Crystal; Case; Method; Remark; ε(+2/0) − E_VBM(β-Ga2O3) [eV]
vacant oxygen site near the boundary between amorphous Al2O3 and the (-201) face of β-phase Ga2O3; 3.4 Å into the amorphous Al2O3 from interface 2, at a site bonded to 3 Al; HISS; "one site in one model; a nearby site is lower; a lower state of another sort isn't counted; a lower structure may be missing; the same calculation in HSE06 missed its lab check"; 5.08